Simulation summary

Crystal	Space group	Case	experiment	Method	Remark	Result
tungsten digermanide	I4/mmm, tetragonal	-	-	BEEF-vdW	-	computed band gap E$_{g}$ 0.0 eV
xenon	Fm-3m, cubic	initial structure: fcc	-	r²SCAN+D4+SOC	-	volume per atom 62 Å3/atom
C$_{9}$H$_{9}$ClN$_{2}$O$_{2}$	P-1, triclinic	+2.4% biaxial strain parallel to (001)	-	rVV10	-	average electron effective mass 2.67 m_0
molybdenum monoboride	I4$_{1}$/amd, tetragonal	+1% uniaxial strain parallel to [001]	-	hybrid DFT (HSE06)	-	near-Fermi-level density of states (DOS, window half-width ≈ 0.2 eV) 0.268 states/eV per atom; E$_{strained}$ − E$_{unstrained}$ 1.569 meV atom⁻¹; σ$_{uniaxial}$ (tensile > 0) 5.034 GPa
Zn$_{12}$Mo	Im-3, cubic	-	-	PBEsol+DMFT	-	maximum dynamically screened moment of a d shell in the paramagnetic state 0.163 Bohr magnetons; maximum instantaneous local moment of a d shell 1.721 Bohr magnetons; quasiparticle mass enhancement 1.054
As$_{2}$Ga$_{2}$S$_{3}$Te$_{3}$	R3m, rhombohedral	+0.5% biaxial strain parallel to (0001)	-	rev-vdW-DF2	-	volume per atom 24 Å3/atom
4H-SnS2	P63mc	-1% uniaxial strain along [11-20]	unstrained SnS2 (CdI2 type, P-3m1): refractive index 2.72 (single crystal, at 2100 nm, in the basal plane, 300 K, reflectivity)	rev-vdW-DF2	-	optical absorption threshold at 10 per micron 2.090 eV; optical reflectance for 589 nm light 32.69 %; real part of the complex refractive index at 589 nm 3.600; absorption index k at 589 nm 0.483; real part of the complex refractive index at 193 nm 1.988; absorption index k at 193 nm 2.833
Pt$_{2}$Sn$_{2}$VS$_{10}$	P-3m1, trigonal	-	-	DFT-LDA	-	net magnetization 0.1 Bohr magnetons per atom
TiCaBr$_{5}$	C2/c, monoclinic	-	-	N12	-	net magnetization 0.1 Bohr magnetons per atom
V$_{2}$HfTe$_{4}$	Cm, monoclinic	-	-	DFT (r2SCAN)	-	maximum atom-resolved spin moment 2.470 Bohr magnetons
Al$_{2}$PtCo$_{3}$Ru$_{2}$	Pmmm, orthorhombic	-	-	MACE-MPA-0 (machine-learned potential)	-	volume per atom 13 Å3/atom
copper zinc germanium selenide	Aem2, orthorhombic	-	-	sX-LDA	doubtful: it includes the strain energy of another functional's geometry	relative energy E$_{rel}$ (reference: I-42m ordering) 1.697 meV atom⁻¹